1. ReMoS3Se (space group P3m1), (0001) plane strained biaxially by +3%: PBE+D3(BJ) V/N 18 A^3/atom
2. NaK3Te2O6 (space group P-3): optB88-vdW reciprocal of the direction-averaged inverse hole effective mass 2.126 mₑ
3. MnInK2F6 (space group Fm-3m): DFT-r2SCAN largest single-site spin moment (m_max) 4.520 μB
4. Al2NiMn (space group P4/mmm): DFT-PBE a-axis lattice constant 2.801 Å, c-axis length 6.419 Å, mass per unit volume 5.525 g cm⁻³, nearest-neighbor distance averaged over all atoms 2.526 Å
5. Cu2SrAs2 (space group P-3m1), (0001) plane strained biaxially by +1.2%: DFT-r2SCAN V/N 21 A^3/atom
6. ReMo2WS8 (space group P-6m2), (0001) plane strained biaxially by +2.4%: DFT (LDA) DOS within ~0.4 eV of E_F 0.261 states/eV per atom
7. MoGe2C3 (space group P63mc): DFT-r2SCAN (remark: doubtful: it includes the strain energy of another functional's geometry) formation energy 0.5 eV atom⁻¹
8. InB3N4 (space group Imm2), under 3 GPa pressure: rVV10 a-axis lattice constant 2.678 Å, lattice parameter b 11.89 Å, c-axis length 5.722 Å, mass per unit volume 3.705 g cm⁻³, nearest-neighbor distance averaged over all atoms 1.465 Å, mean distance between the indium site and the 3 closest atoms 2.049 Å
9. Rb2Fe3O4 (space group C2/c): PBE+U formation energy -1.5 eV atom⁻¹
10. TiPtSi (space group F-43m), -1.6% biaxial strain in the (001) plane: PBE0 theoretical VBM–CBM gap 2.3 eV
11. chalcopyrite magnesium silicon nitride, uniaxial [001] strain of -1%: DFT-PBEsol a-axis lattice constant 4.626 Å, c-axis length 7.911 Å, mass per unit volume 3.154 g cm⁻³, nearest-neighbor distance averaged over all atoms 1.839 Å, minimum first-shell distance around Mg 2.099 Å, longest Mg–neighbour distance in the first coordination sphere 2.099 Å [expt.: unstrained MgSiN2 (Pna21): density = 3140 kg/m³ (ceramic, 300 K)]
12. BiSbSe4 (space group Cmmm): r²SCAN+rVV10 theoretical VBM–CBM gap 0.0 eV
13. In3GaP2As2 (space group Pm): DFT-PBEsol a-axis lattice constant 7.195 Å, lattice parameter b 4.149 Å, c-axis length 7.219 Å, mass per unit volume 5.114 g cm⁻³, nearest-neighbor distance averaged over all atoms 2.502 Å, angle β between the conventional lattice vectors a and c 109.4 deg
14. GaPb2SbO6 (space group P4/mmm): DFT-PBE theoretical VBM–CBM gap 0.4 eV
15. R8 germanium (space group R-3), (11-20) plane strained biaxially by -0.75%: DFT-PBE DOS within ~0.2 eV of E_F 0.128 states/eV per atom
16. wurtzite SiGe (space group P63mc), +3.6% biaxial strain in the (0001) plane, other dimensions held: DFT-r2SCAN theoretical VBM–CBM gap 0.2 eV [expt.: Si0.5Ge0.5 (alloy, amorphous): optical gap = 1.43 eV (film, hydrogenated a-Si,Ge:H, about 50 at.% Ge, magnetron sputtered, Tauc plot)]